DFT results

Crystal, System, Theory, Remark, Segregation energy from substitutional solution in the NiSi bulk (negative when the solute is bound) [eV]
Co substituting for Ni at the (011) twin boundary in MnP-type NiSi, "substituting on the most compressed Ni site, one solute atom per 0.66 nm²", r2SCAN meta-GGA, not checked against measurements, -0.02